First-principles data

TASK run on a Ga dangling bond (backed by three N) with Si in place of the Ga near the interface of Si3N4 on the polar faces of GaN, 0.6 Å into the GaN from interface 1, the Ga face, (0001), of GaN against Si3N4 (remark: one site in one model; the same calculation in HSE06 missed its lab check) finished: +1/0 CTL relative to the GaN VBM = 1.99 eV
r²SCAN run on N-vacancy defect near the interface of pseudomorphically strained Al0.25Ga0.75N on GaN(0001), 6.0 Å deep in Al0.25Ga0.75N, from interface 1 (Ga-polar (0001) GaN against Al0.25Ga0.75N), coordinated by 1 Al and 3 Ga (remark: one site in one model; the same calculation in HSE06 missed its lab check) finished: +3/+1 CTL relative to the GaN VBM = 0.08 eV
HSE run on interstitial H near SiO2 on polar GaN faces, SiO2 on N-face GaN(000-1), interface 2, 2.2 Å deep in the GaN, 1 N neighbours for q = +1, 3 Ga for q = -1 (remark: one site in one model; a metastable level; this method missed its lab check) finished: 0/-1 CTL relative to the GaN VBM = 1.69 eV, trap level (0/-1) below EC of GaN = 1.52 eV, Et − Ev (0/-1), a-SiO2 = 2.75 eV, trap depth below the conduction band of amorphous SiO2, 0/-1 transition = 4.72 eV
HISS run on Ga vacancy near the interface of Al2O3 on GaN(0001), 0.8 Å deep in GaN from interface 1, the Ga-polar (0001) face of GaN in contact with Al2O3, coordinated by 3 N and 1 O (remark: one site in one model; a metastable level in HSE06; a broken-symmetry spin state; the same calculation in HSE06 missed its lab check) finished: 0/-1 CTL relative to the GaN VBM = 1.65 eV